First-principles data

| Crystal | Space group | Method | Result |
|---|---|---|---|
| LaYMo2B2N2 | P4mm | GGA-PBEsol | elastic constant C33 387.6 GPa; elastic constant C44 96.40 GPa; Poisson's ratio (Hill average) 0.306 |
| Lu4C2SSe | P-6m2, no. 187 | GGA-PBEsol | elastic constant C33 245.5 GPa; elastic constant C44 88.53 GPa; Poisson's ratio (Hill average) 0.199; longitudinal speed of sound in a polycrystal 4.829 km/s; transverse speed of sound in a polycrystal 2.962 km/s; elastic Debye temperature 375.1 K |
| Cu2ZnI4 | P-42m, no. 111 | GFN1-xTB (tight binding) | elastic constant C33 37.43 GPa; elastic constant C44 17.00 GPa; Poisson's ratio (Hill average) 0.284; longitudinal speed of sound in a polycrystal 2.853 km/s; transverse speed of sound in a polycrystal 1.566 km/s; elastic Debye temperature 162.4 K |
| YZnNiGe2 | I-4m2, no. 119 | GGA-PBEsol | elastic constant C33 198.9 GPa; elastic constant C44 59.47 GPa; Poisson's ratio (Hill average) 0.286; longitudinal speed of sound in a polycrystal 5.107 km/s; transverse speed of sound in a polycrystal 2.797 km/s; elastic Debye temperature 365.4 K |
| TiTaCSe2 | P3m1 | BEEF-vdW | elastic constant C33 18.22 GPa; elastic constant C44 4.34 GPa; Poisson's ratio (Hill average) 0.226 |
| Zr6RuAlC4 | P-6m2, no. 187 | GGA-PBEsol | elastic constant C33 312.1 GPa; elastic constant C44 90.50 GPa; Poisson's ratio (Hill average) 0.242; longitudinal speed of sound in a polycrystal 6.887 km/s; transverse speed of sound in a polycrystal 4.019 km/s; elastic Debye temperature 538.0 K |
| BaSiTeO6 | P-6c2, no. 188 | vdW-DF2 | elastic constant C33 128.7 GPa; elastic constant C44 34.01 GPa; Poisson's ratio (Hill average) 0.291; longitudinal speed of sound in a polycrystal 5.785 km/s; transverse speed of sound in a polycrystal 3.142 km/s; elastic Debye temperature 424.2 K |
| La2ZnO2 | I4/mmm, no. 139 | HSE | elastic constant C33 84.42 GPa; elastic constant C44 9.18 GPa; Poisson's ratio (Hill average) 0.324; longitudinal speed of sound in a polycrystal 3.969 km/s; transverse speed of sound in a polycrystal 2.025 km/s; elastic Debye temperature 240.8 K |
| AgZn2AlO4 | I-42m, no. 121 | GGA-PBEsol | elastic constant C33 144.7 GPa; elastic constant C44 31.31 GPa; Poisson's ratio (Hill average) 0.404; longitudinal speed of sound in a polycrystal 5.575 km/s; transverse speed of sound in a polycrystal 2.241 km/s; elastic Debye temperature 329.5 K |
| SrNb2Si2C | P4/mmm, no. 123 | GGA-PBEsol | elastic constant C33 207.4 GPa; elastic constant C44 74.88 GPa; Drude plasma energy (mean over directions) 3.082 eV; Drude plasma energy (in the basal plane) 3.372 eV; Drude plasma energy (along c) 2.402 eV; resistivity times mean free path, ρλ (mean over directions) 21.31 10⁻¹⁶ Ω m² |
| WSn3S3Se5 | P3m1, no. 156 | rVV10 | elastic constant C33 37.54 GPa; elastic constant C44 9.73 GPa; Poisson's ratio (Hill average) 0.275 |
| Cs5AuO2Te | P4/mmm, no. 123 | LDA | elastic constant C33 55.83 GPa; elastic constant C44 5.68 GPa; Poisson's ratio (Hill average) 0.335; longitudinal speed of sound in a polycrystal 2.626 km/s; transverse speed of sound in a polycrystal 1.308 km/s; elastic Debye temperature 133.1 K |
| BaCa3S4 | P4/mmm | CAM-B3LYP+SOC | elastic constant C33 115.9 GPa; elastic constant C44 30.04 GPa; Poisson's ratio (Hill average) 0.230; longitudinal speed of sound in a polycrystal 5.757 km/s; transverse speed of sound in a polycrystal 3.410 km/s; elastic Debye temperature 377.9 K |
| Y3SbBi2 | P-3m1 | GGA-PBEsol | elastic constant C33 88.48 GPa; elastic constant C44 51.62 GPa; Poisson's ratio (Hill average) 0.266; longitudinal speed of sound in a polycrystal 3.775 km/s; transverse speed of sound in a polycrystal 2.130 km/s; elastic Debye temperature 227.6 K |
| BaInSiH | P3m1 | GGA-PBEsol | elastic constant C33 50.71 GPa; elastic constant C44 38.81 GPa; Poisson's ratio (Hill average) 0.198; longitudinal speed of sound in a polycrystal 4.216 km/s; transverse speed of sound in a polycrystal 2.588 km/s; elastic Debye temperature 302.4 K |
| SrScNiAs2 | I-4m2, no. 119 | GGA-PBEsol | elastic constant C33 65.71 GPa; elastic constant C44 26.80 GPa; Poisson's ratio (Hill average) 0.317; longitudinal speed of sound in a polycrystal 4.181 km/s; transverse speed of sound in a polycrystal 2.162 km/s; elastic Debye temperature 262.4 K |
| Cu4TiSe4 | I-42m, no. 121 | GGA-PBEsol | elastic constant C33 113.1 GPa; elastic constant C44 35.45 GPa; Poisson's ratio (Hill average) 0.308; longitudinal speed of sound in a polycrystal 4.506 km/s; transverse speed of sound in a polycrystal 2.376 km/s; elastic Debye temperature 295.8 K |
| AgYZn4 | P6/mmm, no. 191 | GGA-PBEsol | elastic constant C33 117.0 GPa; elastic constant C44 30.73 GPa; Drude plasma energy (mean over directions) 5.497 eV; Drude plasma energy (in the basal plane) 5.601 eV; Drude plasma energy (along c) 5.285 eV; resistivity times mean free path, ρλ (mean over directions) 11.76 10⁻¹⁶ Ω m² |
| Fr4ZnP2 | R-3m, no. 166 | GGA-PBEsol | elastic constant C33 32.34 GPa; elastic constant C44 5.12 GPa; Poisson's ratio (Hill average) 0.295; longitudinal speed of sound in a polycrystal 2.053 km/s; transverse speed of sound in a polycrystal 1.108 km/s; elastic Debye temperature 105.3 K |
| V2Ta3 | R-3m | HSE | elastic constant C33 295.0 GPa; elastic constant C44 61.13 GPa; Poisson's ratio (Hill average) 0.375; longitudinal speed of sound in a polycrystal 4.537 km/s; transverse speed of sound in a polycrystal 2.028 km/s; elastic Debye temperature 269.1 K |
| CaGaN | P4/nmm, no. 129 | r²SCAN | elastic constant C33 223.0 GPa; elastic constant C44 49.04 GPa; Poisson's ratio (Hill average) 0.249; longitudinal speed of sound in a polycrystal 5.937 km/s; transverse speed of sound in a polycrystal 3.432 km/s; elastic Debye temperature 450.5 K |
| SrInGeH | P3m1, no. 156 | GGA-PBEsol | elastic constant C33 53.44 GPa; elastic constant C44 34.78 GPa; Poisson's ratio (Hill average) 0.205; longitudinal speed of sound in a polycrystal 4.080 km/s; transverse speed of sound in a polycrystal 2.484 km/s; elastic Debye temperature 296.3 K |
| Ba10SrLa | I4/mmm, no. 139 | r²SCAN | elastic constant C33 12.61 GPa; elastic constant C44 10.22 GPa; Poisson's ratio (Hill average) 0.221; longitudinal speed of sound in a polycrystal 2.230 km/s; transverse speed of sound in a polycrystal 1.335 km/s; elastic Debye temperature 111.8 K |
| MgAl2HfO6 | R3, no. 146 | GGA-PBEsol | elastic constant C33 272.4 GPa; elastic constant C44 99.01 GPa; Poisson's ratio (Hill average) 0.268; longitudinal speed of sound in a polycrystal 7.327 km/s; transverse speed of sound in a polycrystal 4.124 km/s; elastic Debye temperature 640.0 K |